- Li12RhZn6 (R-3, no. 148): r2SCAN+rVV10 calculated band gap 0.0 eV
- Ga2TiO5 (Pnma, no. 62): DFT-r2SCAN volume 10 Å³ per atom
- stannite Ag2ZnSnS4, temperature: 300: DFT-r2SCAN lattice thermal conductivity along c at 300 K by the Boltzmann equation in r2SCAN 0.77 W/(m K)
- CaWO4 (I41/a): r2SCAN's bands fitted to HSE06's (with spin-orbit coupling) band gap of the bands used, in HSE06 with spin-orbit coupling 5.65 eV
- Cu2NiSiO5 (C2/m, no. 12): HSE06, on the structure from r2SCAN+U, of the electrons alone, at long wavelengths birefringence 0.083, refractive index 1.905
- orthorhombic perovskite LaScO3: DFT-r2SCAN lattice thermal conductivity along a at 300 K by the Boltzmann equation in r2SCAN 4.69 W/(m K), lattice thermal conductivity along b at 300 K by the Boltzmann equation in r2SCAN 5.22 W/(m K), lattice thermal conductivity along c at 300 K by the Boltzmann equation in r2SCAN 5.55 W/(m K), free path beyond which half of the heat is carried at 300 K by the Boltzmann equation in r2SCAN 69.9 nm, mean lattice thermal conductivity with one isotope of each element at 300 K by the Boltzmann equation in r2SCAN 5.16 W/(m K), share of the heat-carrying phonons' scattering that is by four-phonon collisions at 300 K by the Boltzmann equation in r2SCAN 7.3 %
- RbCuHfTe3 (P2_1/m, no. 11): DFT-HSE06 volume 32 Å³ per atom
- Cu4TiTe4 (I-42m, no. 121): r2SCAN+rVV10 calculated band gap 1.0 eV
- Zr3AlC2 MAX phase(10-10) surface: r2SCAN+rVV10 work function 3.4 eV
- Ga2TeSe2 (I4_1md, no. 109): DFT-r2SCAN density 4.84 g/cm³, energy above competing phases -18 meV/atom, cohesive energy 3.22 eV/atom
- NbCuSi(111) surface (P4/nmm, no. 129): DFT-r2SCAN work function 4.8 eV
- Mg2PN3 (Cmc21), (110) surface: r2SCAN+rVV10 surface energy 2.1 J/m²
- K5AuI4 (I4/mmm), temperature: 300, bands: hse06, doping: 19: r2SCAN's bands fitted to HSE06's (with spin-orbit coupling) band gap of the bands used, in HSE06 with spin-orbit coupling, negative for an overlap 3.47 eV
- Mg2TeS (R3m, no. 160): r2SCAN+rVV10 net moment 0.0 μB per atom
- Cd4ZnS5 (Cmc2_1, no. 36), temperature: 600, bands: hse06, doping: 21: r2SCAN's bands fitted to HSE06's (with spin-orbit coupling) band gap of the bands used, in HSE06 with spin-orbit coupling, negative for an overlap 2.35 eV
- TaMn2B4 (Immm, no. 71): r2SCAN, from the optical spectrum plasma energy of the free electrons 3.96 eV
- FeSi-type RuSi: Boltzmann equation in r2SCAN share of the lattice thermal conductivity that is tunnelling between modes at 300 K by the Boltzmann equation in r2SCAN 1.05 %, ratio of the best direction's lattice thermal conductivity to the worst's at 300 K by the Boltzmann equation in r2SCAN 1.00, lattice thermal conductivity in its worst direction at 300 K by the Boltzmann equation in r2SCAN 16.02 W/(m K), mean width of the phonons, as a share of their frequency, in r2SCAN at 300 K 0.7 %, mean lattice thermal conductivity in r2SCAN at 300 K 16.02 W/(m K)
- Nd3Ga5SiO14 (P3): DD-RSH-CAM (remark: 4f levels left out) calculated band gap 7.0 eV
- yavapaiite-type BaGe(PO4)2 (C2/m, no. 12): DFT-HSE06 (remark: without LO-TO splitting) top optical phonon 1214 cm⁻¹
- Ca3Au2Bi2 (Immm, no. 71): r2SCAN+rVV10 plasma frequency along a 2.66 eV, plasma frequency along b 1.48 eV, plasma frequency along c 2.28 eV, highest plasma frequency of any direction 2.66 eV
- TaNbO4 (I4_1/a, no. 88): DFT-HSE06 net moment 0.0 μB per atom
- YPtGa5 (P4/mmm), (102) surface: DFT-r2SCAN work function 4.1 eV
- βII-Li2FeSiO4: r2SCAN+U, with HSE06's ε∞ highest vibration at Γ, with the longitudinal shift 1005 cm⁻¹
- CdBeSe2 (Pna2_1, no. 33): AMSET without the carriers' screening of phonons (r2SCAN's bands fitted to HSE06's, with spin-orbit coupling) mobility of electrons at 600 K by AMSET 78 cm²/(V s), peak power factor with electrons at 600 K by AMSET 3.7 μW/(cm K²), Seebeck coefficient with 10¹⁹ electrons per cm³ at 600 K by AMSET -190 μV/K, peak figure of merit with electrons at 600 K for an assumed lattice 0.19, mobility of electrons at 600 K by AMSET along the second-best axis 82 cm²/(V s), rate at which polar phonons scatter electrons in the pure crystal at 600 K 102.3 per ps